First-principles data

Calculations on Y2O2(CO3) (C2/c) with r2SCAN meta-GGA yield an electron effective mass of 1.20 m_e.